Calculated properties

A surface Zn atom (bonded to 3 O, and to Cl of the adsorbate; 3.4 Å below the adsorbate-free surface's top heavy atom) beside intact adsorbed BCl3 on amorphous InGaZnO₄ surface with OH at an areal density of 6.9 nm⁻² (θ = 0.86 nm⁻²) was studied in PBEsol ΔSCF on r²SCAN+rVV10 geometries (remark: its lab check passed, but had no case like this; one small patch, and a learned potential made the glass; the surface is metastable, as it has a lower form; its calibration, in a metal, may not carry over; a bond of the surface opens), where its Zn 2p3/2 XPS binding energy referred to the vacuum level of the surface before adsorption and calibrated to a single measured peak equals 1026.20 eV. A surface Zn atom (bonded to 3 O, and to O of the adsorbate; 1.4 Å below the adsorbate-free surface's top heavy atom) beside the adsorbed product of the step O-GaEt2* + H2O → O-GaEt(OH)* + C2H6 (earlier: GaEt3 binds at O-H and loses Et as C2H6) on hydroxylated wurtzite ZnO(0001) with a bridging OH density of 5.6 × 10¹⁴ cm⁻² (θ = 0.92 nm⁻²) was studied in PBEsol ΔSCF on r²SCAN+rVV10 geometries (remark: its lab check passed, but had no case like this; the slab has an unscreened polarization field; the slab's own field lowers the top's lines by roughly 0.2 eV against the substrate's; its calibration, in a metal, may not carry over; the product may have lower forms), where its Zn 2p3/2 XPS binding energy referred to the vacuum level of the surface before adsorption and calibrated to a single measured peak equals 1023.99 eV.